Ru/F/Si(100)-(2×1) (single Ru adatom, one F per dimer atom) (including reactive configurations with the surface) was studied in r²SCAN+rVV10 (remark: this method missed its lab check; an atom lies within the surface; it reacts with the surface, and a lower structure may well be missing), where its energy released on adsorbing a free atom from vacuum (positive if exothermic) equals 4.98 eV.

a lone Mo adatom on TiN(111) with F filling all the sites that the next N layer would occupy (without surface reaction) was studied in PBEsol (remark: the same calculation in r2SCAN+rVV10 missed its lab check; rests on an intact structure that is metastable against reacting with the surface; an idealized termination), where its energy released on adsorbing a free atom from vacuum (positive if exothermic) equals 0.05 eV.